Q: What does PBEsol+U give for rhombohedral MgZnPbMnO₆ (R3)?
A: The mean electron mass is 1.47 electron masses.

Task: estimate the PBEsol result for tetragonal BaSr₃Sb₂O (I4mm).
Answer: mean electron mass 0.17 electron masses

Q: What does r2SCAN+rVV10 give for a nanosheet of trigonal Mg₂Ga₂S₂Se₃ (P-3m1) (1-layer slab)?
A: The mean electron mass is 0.16 electron masses.

Q: What does r2SCAN give for CaAg2SiSe4 (I222)?
A: The mean electron mass is 0.22 electron masses.